Formula  Symmetry  System  Functional  Remark  Relaxed work of separation (both faces together, for the lowest structure found in r2SCAN) [J/m²]
calcium fluoride  Fm-3m, cubic  (100) cleavage, fluorite-type structure, with a stepped cut in a cell of 3.84 × 7.69 Å  PBEsol on rescaled r²SCAN geometries  not checked against measurements; may depend on the slab's thickness  1.645